First-principles data

compound  symmetry  theory  theoretical band gap Eg [eV]
Bi₂VSbO₈  I4̄, No. 82  r2SCAN+D3(BJ)-ATM  2.66